compound; space group; theory; cell volume per atom [Å3/atom]
RuCoAl2; P4/mmm; MACE-MPA-0 (machine-learned potential); 13